We ran PBE+D3(BJ) on TiPd2Te4Se2 [P3m1] and found that its V/N is 23 Å3/atom.